DFT results

PaNa₅S₅ (No. 12) was studied in r²SCAN, where its nearest-neighbour Pa–S distance equals 2.63 Å and its nearest-neighbour Na–S distance equals 2.70 Å. Within r²SCAN, Hf6VZn5 (Cmmm) is found to have a nearest-neighbour Hf–Zn distance of 2.80 Å and a nearest-neighbour Hf–V distance of 2.85 Å. Within r2SCAN+rVV10, C₁₄H₁₈N₂O₄S (No. 2) is found to have a nearest-neighbour H–N distance of 1.01 Å, a nearest-neighbour C–H distance of 1.08 Å, a nearest-neighbour C–O distance of 1.24 Å, a nearest-neighbour C–N distance of 1.33 Å, a smallest carbon–carbon separation d_min of 1.38 Å and a nearest-neighbour O–S distance of 1.45 Å. C8H12ClN3O3S (P21) was studied in r2SCAN+rVV10, where its nearest-neighbour H–O distance equals 0.98 Å, its nearest-neighbour H–N distance equals 1.02 Å, its nearest-neighbour C–H distance equals 1.08 Å, its nearest-neighbour C–O distance equals 1.22 Å, its nearest-neighbour C–N distance equals 1.32 Å and its nearest-neighbour C–S distance equals 1.80 Å.